Calculated properties

Calculations on orthorhombic Cu8SbAs3 in Amm2 with LDA yield a DOS within ~0.4 eV of EF of 0.317 states/eV per atom. Calculations on WSn2ReS8 in P3m1 with rev-vdW-DF2 yield a DOS within ~0.4 eV of EF of 0.217 states/eV per atom. Calculations on orthorhombic hafnium monosilicide in Cmcm with PBE yield a DOS within ~0.4 eV of EF of 0.361 states/eV per atom. With r2SCAN+D3(BJ), we obtain for Ti2Sn2S5Se3 in Pm (-1.6% uniaxial strain along [100]) (remark: doubtful: the average over energy may be far from the value at the Fermi level itself, and can even change the other way) a DOS within ~0.4 eV of EF of 0.199 states/eV per atom. With PW91, we obtain for Cr7MoN8 in Cm (+1.5% biaxial strain in the (001) plane) (remark: doubtful) a DOS within ~0.4 eV of EF of 0.628 states/eV per atom. With PBE, we obtain for orthorhombic cobalt digermanide in Cmce a DOS within ~0.4 eV of EF of 0.404 states/eV per atom. Calculations on trigonal Ru2PtAg in P3m1 (under biaxial strain of -3% in the (0001) plane) with r2SCAN yield a DOS within ~0.4 eV of EF of 0.632 states/eV per atom and an average of the two in-plane principal stresses (tension taken as positive) of -18.00 GPa. Calculations on trigonal IrPtCo2Cu2 in P3m1 (+1% axial strain in the [0001] direction) with LDA yield a DOS within ~0.4 eV of EF of 1.047 states/eV per atom, a degree of spin polarisation around EF of -42.41 % and a largest on-site spin moment of 1.690 μ_B.